Simulation summary

InGaZnO4 (indium gallium zinc oxide) [#10], nitrogen–nitrogen defect pair (NO–NO), Ga and Zn ordered in rows, charge +3, spin 1/2, on the O site with 2 Ga and 2 Zn at a mean 1.99 Å and the O site with 1 Ga and 3 In at a mean 2.15 Å, about Cs symmetry, nucleus: O with 1 Zn at 1.94 Å and 3 In at 2.14 to 2.30 Å, 2.76 Å from the atom with the most spin, mean of 2 alike by r2SCAN on HSE06 geometries (remark: in a test radical the isotropic part was over 25% off the all-electron value) -> isotropic part of the ¹⁷O hyperfine tensor -1.70 MHz, A_dip(¹⁷O) (A∥ = A_iso + 2A_dip) -3.52 MHz
alpha-quartz silicon(IV) oxide [#154], fluorine–fluorine defect pair (FO–FO), charge +1, spin 1/2, about C1 symmetry, nucleus: O with 2 Si at 1.60 to 1.63 Å, 1.6 Å from the atom with the most spin by DD-PBE0 on HSE06 geometries (remark: this charge is never the stable one) -> isotropic part of the ¹⁷O hyperfine tensor -48.3 MHz, A_dip(¹⁷O) (A∥ = A_iso + 2A_dip) -4.94 MHz, ¹⁷O C_Q -5.96 MHz, ∫(ρ↑ − ρ↓) dV over the atom's Voronoi cell 0.031 electrons
alpha-aluminium oxide, nitrogen–nitrogen defect pair (NO–NO), charge +1, spin 1/2, about C1 symmetry, nucleus: O with 4 Al at 1.83 to 2.03 Å, 2.87 Å from the atom with the most spin by HSE06 -> isotropic part of the ¹⁷O hyperfine tensor -6.26 MHz, A_dip(¹⁷O) (A∥ = A_iso + 2A_dip) -2.97 MHz, ¹⁷O C_Q 2.27 MHz, η_EFG 0.51, ∫(ρ↑ − ρ↓) dV over the atom's Voronoi cell 0.017 electrons, s-orbital spin population in the atom's PAW sphere 0.001 electrons
4H-SiC [P63mc], O on C's site next to interstitial H, 4H polytype, charge 0, spin 1/2, on the quasi-cubic site of C, about C1 symmetry, nucleus: O with 2 Si at 1.64 to 1.65 Å, part of the defect, 2.61 Å from the atom with the most spin by HSE06 (remark: this charge is never the stable one) -> isotropic part of the ¹⁷O hyperfine tensor -21.8 MHz, A_dip(¹⁷O) (A∥ = A_iso + 2A_dip) -7.52 MHz, ¹⁷O C_Q -5.86 MHz, η_EFG 0.20, ∫(ρ↑ − ρ↓) dV over the atom's Voronoi cell 0.060 electrons, s-orbital spin population in the atom's PAW sphere 0.003 electrons
β-gallia, gallium–oxygen divacancy (VGa–VO), charge 0, spin 1/2, on the Ga site with 4 O at a mean 1.84 Å and the O site with 3 Ga at a mean 1.91 Å, about Cs symmetry, nucleus: O with 4 Ga at 1.89 to 2.14 Å, 2.71 Å from the atom with the most spin, mean of 2 alike by PBEsol on HSE06 geometries -> isotropic part of the ¹⁷O hyperfine tensor -3.11 MHz, A_dip(¹⁷O) (A∥ = A_iso + 2A_dip) -5.71 MHz, ¹⁷O C_Q -2.07 MHz, ∫(ρ↑ − ρ↓) dV over the atom's Voronoi cell 0.033 electrons
anatase (titanium(IV) oxide), titanium-site germanium (GeTi), charge +1, spin 1/2, about Cs symmetry, nucleus: O with 1 Ge at 1.97 Å and 2 Ti at 2.09 to 2.30 Å, with the most spin by DD-PBE0 on HSE06 geometries -> isotropic part of the ¹⁷O hyperfine tensor -43.8 MHz, A_dip(¹⁷O) (A∥ = A_iso + 2A_dip) -123 MHz, ¹⁷O C_Q -12.6 MHz, ∫(ρ↑ − ρ↓) dV over the atom's Voronoi cell 0.826 electrons
bixbyite indium sesquioxide, indium-site copper (CuIn), charge -1, spin 1/2, on the In site with 6 O at a mean 2.19 Å, about C2 symmetry, nucleus: O with 3 In at 2.07 to 2.14 Å, 2.43 Å from the atom with the most spin, mean of 2 alike by r2SCAN on HSE06 geometries (remark: in a test radical the isotropic part was over 25% off the all-electron value) -> isotropic part of the ¹⁷O hyperfine tensor 5.69 MHz, A_dip(¹⁷O) (A∥ = A_iso + 2A_dip) -0.66 MHz
m-hafnium dioxide, magnesium–hydrogen defect pair (Mg_Hf–H_i), charge 0, spin 1/2, about C1 symmetry, nucleus: O with 1 H at 1.69 Å, 2 Hf at 2.06 to 2.10 Å and 1 Mg at 2.11 Å, 2.7 Å from the atom with the most spin by PBEsol on HSE06 geometries (remark: this charge is never the stable one) -> isotropic part of the ¹⁷O hyperfine tensor -5.93 MHz, A_dip(¹⁷O) (A∥ = A_iso + 2A_dip) -7.45 MHz, ¹⁷O C_Q 1.16 MHz, ∫(ρ↑ − ρ↓) dV over the atom's Voronoi cell 0.046 electrons
α-quartz germanium oxide, oxygen divacancy (VO–VO), charge -1, spin 1/2, about C2 symmetry, nucleus: O with 2 Ge at 1.72 to 1.80 Å, 3.78 Å from the atom with the most spin, mean of 2 alike by r2SCAN on HSE06 geometries (remark: in a test radical the isotropic part was over 25% off the all-electron value) -> isotropic part of the ¹⁷O hyperfine tensor -49.7 MHz, A_dip(¹⁷O) (A∥ = A_iso + 2A_dip) -6.61 MHz
ZnO (zinc monoxide), silicon–vacancy defect pair (SiZn–VZn), charge +2, spin 1, about Cs symmetry, nucleus: O with 4 Zn at 1.95 to 1.99 Å, 3.02 Å from the atom with the most spin, mean of 2 alike by PBEsol on HSE06 geometries -> isotropic part of the ¹⁷O hyperfine tensor -1.06 MHz, A_dip(¹⁷O) (A∥ = A_iso + 2A_dip) -3.83 MHz, ¹⁷O C_Q -0.61 MHz, ∫(ρ↑ − ρ↓) dV over the atom's Voronoi cell 0.049 electrons
monoclinic zirconium oxide [#14], oxygen-site nitrogen (NO), charge 0, spin 1/2, on the O site with 3 Zr at a mean 2.09 Å, about C1 symmetry, nucleus: O with 4 Zr at 2.16 to 2.27 Å, 2.99 Å from the atom with the most spin, mean of 2 alike by HSE06 (remark: this charge is never the stable one) -> isotropic part of the ¹⁷O hyperfine tensor -4.42 MHz, A_dip(¹⁷O) (A∥ = A_iso + 2A_dip) -2.25 MHz, ¹⁷O C_Q -0.75 MHz, η_EFG 0.59, ∫(ρ↑ − ρ↓) dV over the atom's Voronoi cell 0.013 electrons, s-orbital spin population in the atom's PAW sphere 0.001 electrons
Si (elemental silicon), vacancy–oxygen defect pair (V_Si–O_i), charge +1, spin 1/2, about C2v symmetry, nucleus: O with 2 Si at 1.71 Å, part of the defect, 3.23 Å from the atom with the most spin by HSE06 -> isotropic part of the ¹⁷O hyperfine tensor -72.9 MHz, A_dip(¹⁷O) (A∥ = A_iso + 2A_dip) -1.79 MHz, ¹⁷O C_Q -6.71 MHz, η_EFG 0.25, ∫(ρ↑ − ρ↓) dV over the atom's Voronoi cell 0.065 electrons, s-orbital spin population in the atom's PAW sphere 0.008 electrons
sinoite (disilicon dinitride oxide), aluminum–hydrogen defect pair (Al_Si–H_i), charge +1, spin 1/2, about C1 symmetry, nucleus: O with 2 Si at 1.60 to 1.64 Å, 2.64 Å from the atom with the most spin by DD-PBE0 on HSE06 geometries -> isotropic part of the ¹⁷O hyperfine tensor -12.5 MHz, A_dip(¹⁷O) (A∥ = A_iso + 2A_dip) -5.08 MHz, ¹⁷O C_Q -5.14 MHz, ∫(ρ↑ − ρ↓) dV over the atom's Voronoi cell 0.026 electrons